DFT results

crystal, symmetry, case, method, remark, result
(100) ordered Cs₀.₅Li₀.₅CuBr₂ surface, "I222, no. 23", 9.8 Å film, HISS+SOC, doubtful: it includes the strain energy of another functional's geometry, surface formation energy 0.18 J m⁻²
AlB₃N₃As, "Pm, no. 6", "neutral vacancy on the nitrogen sublattice (site 1 of 3), 32-atom cell", HSE06, -, density of states N(E) averaged over approximately EF ± 0.4 eV 0.098 states/eV per atom
Ba4As2ClI, P2/m, "neutral Cl-on-As antisite (site 1 of 2), 32-atom cell, from the pure elements", LDA, doubtful: it includes the strain energy of another functional's geometry, defect formation energy -0.46 eV
SrCa₂Al, "P4mm, no. 99", -, r²SCAN, -, formation energy -0.09 eV/atom
CrMn₃S₆, "R3̄, no. 148", "lead substitutional on manganese (site 2 of 2), 1 in 9", r²SCAN, -, density of states N(E) averaged over approximately EF ± 0.4 eV 0.367 states/eV per atom; spin polarisation in the vicinity of the Fermi level 82.12 %; total spin moment ms of the cell 22.36 μB; largest single-site spin moment (m_max) 4.236 μB
ordered Sn₀.₅Ge₀.₅S₀.₂₅Se₁.₇₅, "P3m1, no. 156", "neutral tin self-interstitial, 36-atom cell, from the pure elements", MACE-MPA-0+D3(BJ) (machine-learned potential), -, defect formation energy 0.07 eV
ThOHCl, "R3̄m, no. 166", "sheet, 2 layers", HISS, -, theoretical band gap Eg 6.20 eV
Li9BiSb2, Immm, "(001) surface, 20.8 Å film", TASK, -, E_vac − E_VBM 3.74 eV
chalcopyrite CdGeAs2, I-42d, "Sb substituting for Ge, 1 in 10", r²SCAN+SOC, doubtful: it includes the strain energy of another functional's geometry, substitution energy 1.14 eV
(010) Rb₂HOBr surface, "P2₁/m, no. 11", 4.4 Å film, r²SCAN, -, theoretical band gap Eg 3.80 eV
MgIn₂Se₄, "P4̄2m, no. 111", -, r²SCAN50, -, theoretical largest eigenvalue gap in the neighborhood of the Fermi level 4.365 eV; theoretical gap between the highest occupied and lowest unoccupied levels 4.365 eV
FePtCu₃, "Cm, no. 8", -, PBEsol, -, V/N 12.4 Å^3/atom
MgNbPt₂, "P4/mmm, no. 123", "neutral niobium-on-magnesium antisite, 32-atom cell, from the pure elements", MACE-MPA-0 (machine-learned potential), -, defect formation energy 1.38 eV
Mo2S2SeTe, Pm, "sheet, 3 layers", r²SCAN, doubtful, CBM depth below vacuum 3.79 eV
PtNi₂CuAl₄, "Pmmm, no. 47", -, PBEsol, -, density of states N(E) averaged over approximately EF ± 0.4 eV 0.323 states/eV per atom
InAsS₄, "I4̄, no. 82", "cadmium substitutional on indium, 1 in 5", r²SCAN+rVV10, "doubtful: the moment doesn't fit the electron count, so bands are partly filled on this k-mesh", total spin moment ms of the cell 0.703 μB; largest single-site spin moment (m_max) 0.061 μB
Li₂MgGeTe₄, "I4̄, no. 82", "antimony substitutional on tellurium, 1 in 16", PBEsol, -, total spin moment ms of the cell 1 μB; largest single-site spin moment (m_max) 0.271 μB
IrCo6Pt, P-6m2, "neutral N interstitial, 24-atom cell", PBEsol, -, density of states N(E) averaged over approximately EF ± 0.4 eV 1.125 states/eV per atom; spin polarisation in the vicinity of the Fermi level -23.29 %; largest single-site spin moment (m_max) 1.698 μB
InGaSSe, P3m1, "sheet, 1 layer", r²SCAN+D3(BJ), -, harmonic mean of the directional hole effective masses 0.304 m0
HgZn3Se4, P3m1, -, Stillinger-Weber (force field), -, incompressibility 62 GPa
(010) FrRbO₄ surface, "C2/m, no. 12", 8.5 Å film, HSEsol, doubtful: it includes the strain energy of another functional's geometry, surface formation energy 0.07 J m⁻²
(100) Na₂CdSiSe₄ surface, "I4̄, no. 82", 16.7 Å film, HSEsol, -, E_vac − E_VBM 6.26 eV
Pt2Ag, P3, "neutral Pt-on-Ag antisite (next to 3 Ag and 9 Pt), 36-atom cell", HSE06, -, density of states N(E) averaged over approximately EF ± 0.4 eV 0.607 states/eV per atom
Sc₃RuGa₂Al₃, "P6̄2m, no. 189", -, SG4, -, theoretical band gap Eg 0.00 eV